Calculated properties

## aqueous Nb-O scission with the HF/H3O⁺ pair as the etchant (NbO(OH)2-ONbO(OH)2 cluster for Nb2O5), 3 more waters included explicitly, 1 mol dm⁻³ etchant with its components already associated, metal first takes up the new ligand
ωB97M-V/SMD//B3LYP-D4 results
remark: this method missed its lab check; the change with temperature is unreliable; the metal has fewer neighbors than in many solids, so may react far more easily than its film; the metal may hold too few waters; ωB97M-V's barriers on metals are below measured ones; forms with a further bridge, which can be much lower, were left out
maximum Gibbs energy rise from the reactants or any minimum to a later transition state at 80 °C: 38.8 kJ/mol
log10 of the per-bond transition state theory rate in s⁻¹ at 80 °C with 1 M preformed etchant complex: 7.1

## Si-O bond-breaking step in wet etching of Hf silicate by aqueous H3PO4 (cluster model Si(OH)3-OHf(OH)3), 3 added explicit waters, c(etchant) = 1 mol/L, along the associative path
ωB97M-V/SMD//B3LYP-D4 results
remark: this method missed its lab check; the change with temperature is unreliable; the metal has fewer neighbors than in many solids, so may react far more easily than its film; the metal may hold too few waters; forms with a further bridge, which can be much lower, were left out
maximum Gibbs energy rise from the reactants or any minimum to a later transition state at 80 °C: 75.0 kJ/mol
lg(k/s⁻¹) per bond from Eyring theory at 80 °C and c(etchant) = 1 mol/L: 1.8
maximum Gibbs energy rise from the reactants or any minimum to a later transition state at 160 °C: 78.3 kJ/mol
lg(k/s⁻¹) per bond from Eyring theory at 160 °C and c(etchant) = 1 mol/L: 3.5

## aqueous H2O2 with NH3 oxidizing the Ge-Ge bond of the germanium model cluster GeH2(OH)-GeH3, 1 mol dm⁻³ preassociated etchant, 3 further water molecules treated explicitly, oxidation in one elementary step
ωB97M-V/SMD//B3LYP-D4 results
remark: this method missed its lab check; the change with temperature is unreliable; ωB97M-V's barriers for Ge and SiGe are far above those from measured etch rates
maximum Gibbs energy rise from the reactants or any minimum to a later transition state at 80 °C: 124.6 kJ/mol
log10 of the per-bond transition state theory rate in s⁻¹ at 80 °C with 1 M preformed etchant complex: -5.6

## the aqueous cleavage of the Ge-Si bond of Ge(SiH3)(OH)2-SiH3 (a cluster model of SiGe) by water, no further explicit waters, etchant at 1 mol/L, direct path with no adduct
ωB97M-V/SMD//B3LYP-D4 results
remark: this method missed its lab check; the change with temperature is unreliable; ωB97M-V's barriers for Ge and SiGe are far above those from measured etch rates
maximum Gibbs energy rise from the reactants or any minimum to a later transition state at 80 °C: 185.4 kJ/mol
decadic logarithm of the Eyring–Polanyi rate per bond in s⁻¹ at 80 °C in neat water: -14.6
maximum Gibbs energy rise from the reactants or any minimum to a later transition state at 160 °C: 192.7 kJ/mol
decadic logarithm of the Eyring–Polanyi rate per bond in s⁻¹ at 160 °C in neat water: -10.3

## Si-O bond-breaking step in wet etching of Sn silicate by aqueous HF (cluster model Si(OH)3-OSn(OH)3), 3 added explicit waters, c(etchant) = 1 mol/L, along the associative path
ωB97M-V/SMD//B3LYP-D4 results
remark: this method missed its lab check; the change with temperature is unreliable; the metal has fewer neighbors than in many solids, so may react far more easily than its film; the metal may hold too few waters; forms with a further bridge, which can be much lower, were left out
maximum Gibbs energy rise from the reactants or any minimum to a later transition state at 80 °C: 48.1 kJ/mol
lg(k/s⁻¹) per bond from Eyring theory at 80 °C and c(etchant) = 1 mol/L: 5.7

## the aqueous cleavage of the Si-Ge bond of Si(OH)3-Ge(SiH3)3 (a cluster model of SiGe) by F⁻, 3 further explicit waters, etchant at 1 mol/L, associative path
ωB97M-V/SMD//B3LYP-D4 results
remark: this method missed its lab check; the change with temperature is unreliable; ωB97M-V's barriers for Ge and SiGe are far above those from measured etch rates
maximum Gibbs energy rise from the reactants or any minimum to a later transition state at 80 °C: 49.5 kJ/mol
lg(k/s⁻¹) per bond from Eyring theory at 80 °C and c(etchant) = 1 mol/L: 5.6

## aqueous-phase oxidation of Ge(OH)F2-SiH3 (a model cluster for SiGe) with H2O2 at the Ge-Si bond, stepwise oxidative pathway, 1 M etchant, 3 added explicit waters
ωB97M-V/SMD//B3LYP-D4 results
remark: this method missed its lab check; the change with temperature is unreliable; probably too high, as this functional overestimates saddles with a long O-O bond; ωB97M-V's barriers for Ge and SiGe are far above those from measured etch rates
maximum Gibbs energy rise from the reactants or any minimum to a later transition state at 80 °C: 95.6 kJ/mol
lg(k/s⁻¹) per bond from Eyring theory at 80 °C and c(etchant) = 1 mol/L: -1.3

## aqueous cleavage of the Si-C bond of Si(OH)2F-CH2SiH3 (a cluster model of SiC or SiCO) by OH⁻ with N(CH3)4⁺, microsolvated by 3 additional H2O, c(preassociated etchant) = 1 mol/L, associative path
ωB97M-V/SMD//B3LYP-D4 results
remark: this method missed its lab check; the change with temperature is unreliable
maximum Gibbs energy rise from the reactants or any minimum to a later transition state at 80 °C: 115.5 kJ/mol
log10 of the per-bond transition state theory rate in s⁻¹ at 80 °C with 1 M preformed etchant complex: -4.2